We ran GGA-PBEsol on a Ge substitutional on Si in iron disilicide (P4/mmm) (1/16 substitution) and found that its average DOS within approximately ±0.4 eV of the Fermi level is 0.417 states/eV per atom.